hybrid DFT (HSE06) run on monoclinic RbAsI4O12 (space group No. 5) finished: average As-site bond length (4 nearest neighbors) = 1.939 Å